{"formula": "alpha-aluminum oxide", "sg": "#167", "case": "complex of a La dopant on an Al site and interstitial Cu (La_{Al}–Cu_{i}), charge +1, atom: Cu with 6 O at 2.02 to 2.12 Å and 2 Al at 2.17 to 2.26 Å, part of the defect", "xc": "HSE06 ΔSCF on r2SCAN geometries", "remark": "such values missed their lab check, which had only other elements", "Cu 2p core-level shift with respect to Cu_Al in the -2 charge state [eV]": 2.76}
{"formula": "W(110)-(2×1)-O surface (0.5 ML, threefold hollow sites)", "case": "reaction Ti(NMe2)4 → Ti(NMe2)3* + NMe2* (dissociative adsorption), 1.13 nm² simulation cell", "xc": "r2SCAN+rVV10", "transition-state interatomic distance of the Ti–N bond broken in the reaction [angstrom]": 2.61, "lower bound on the imaginary vibrational wavenumber of the transition state [1/cm]": 139}
{"formula": "surface reaction RuOF4_ads → RuOF3_ads + F_ads on Ru(0001) with 23.6 × 10¹⁴ cm⁻² of preadsorbed B", "case": "periodic surface cell of 1.02 square nanometres", "xc": "harmonic transition-state theory on r2SCAN+rVV10//rev-vdW-DF2", "remark": "the same calculation in rev-vdW-DF2 missed its lab check on clean surfaces' barriers; it may split as it lands; the layer has a lower arrangement that the search missed; the search may have missed a lower arrangement of the layer; may be too fast, as any rise to the separated fragments isn't counted", "log₁₀ of the forward rate constant kf (s⁻¹) at 200 °C": 7.1, "log₁₀ of the forward rate constant kf (s⁻¹) at 300 °C": 8.0, "log₁₀ of the forward rate constant kf (s⁻¹) at 400 °C": 8.7}
{"formula": "In-Ga-Zn oxide (amorphous, 2:1:2 metal atomic ratio)", "case": "Zn atom (bonded to 5 O; to 4 O without the defect; 3.79 Å from the defect) at an O vacancy (charge 0; the missing O was bonded to 1 Ga and 3 Zn; nearest metals Zn at 1.2 Å, Ga at 1.9 Å, Zn at 2.3 Å, Zn at 2.6 Å and Zn at 3.6 Å)", "xc": "HSE06 on r2SCAN geometries", "remark": "such values missed their lab check; a learned potential made the glass", "⁶⁷Zn quadrupolar coupling constant C_Q [MHz]": 20.7}